DFT results

Calculations on trigonal TiPtS₄ in P3̄m1 with LDA yield an electronic density of states near the Fermi level (within about 0.2 eV) of 0.249 states/eV per atom.